Computed values

formula; space group; theory; result
Sc2Au4Al3; Cmce; DFT (r2SCAN); worst-axis ρ0λ 41.0 ×10⁻¹⁶ Ω m²
SrGeF; #166; DFT (r2SCAN); "hydrostatic pressure coefficient of the energy gap 69.7 meV/GPa; calculated dE_g/d ln V -4.17 eV; calculated direct-gap volume deformation potential aV -4.17 eV; incompressibility K 59.9 GPa"
TiCr₄Al; #216; DFT (r2SCAN); "color coordinate L* 85; color coordinate a* -5; CIE b* 7; metric chroma C*ab 8"
HfTa₂Nb₂; #166; DFT (r2SCAN); "Re εr at 633 nm wavelength -6.7; imaginary permittivity ε″ at 633 nm 9.2"
Hf₂ZrFeCu₂Al₃; #38; DFT (r2SCAN); "principal component of the electric field gradient at the hafnium site -13.7 ×10²¹ V/m²; hafnium electric field gradient (EFG) asymmetry parameter 0.27; absolute value of eQV_zz/h at the hafnium nucleus 1113 MHz; highest ν_NQR(Hf) 237 MHz; principal component of the electric field gradient at the zirconium site -5.01 ×10²¹ V/m²; zirconium electric field gradient (EFG) asymmetry parameter 0.05"
Sc2Ni4Al3; Cmce; DFT (r2SCAN); V/N 14.3 Å3/atom
Ta₂Mo₉; #12; DFT (r2SCAN); "elastic modulus c44 100 GPa; elastic modulus c55 108 GPa; elastic modulus c66 98.2 GPa; elastic modulus c15 -21.0 GPa; elastic modulus c25 -0.9 GPa; elastic modulus c35 19.6 GPa"
LiBiO₂; #72; hybrid DFT (HSE06); calculated E_gap 3.13 eV